DFT-LDA gives a two-dimensional structure of WNbS4 (Pm) (2L) a density of states within about 0.2 eV of the Fermi level of 0.483 states/eV per atom.